PBEsol on HSE06 geometries predicts that Nb on Zr's site next to Sc on Zr's site in monoclinic ZrO2 (space group P21/c) (charge -1, spin 1/2, about C1 symmetry) has a total net spin on niobium atoms of 0.65 electrons, a total net spin on oxygen atoms of 0.22 electrons, a total net spin on scandium atoms of 0.01 electrons and a total net spin on zirconium atoms of 0.12 electrons.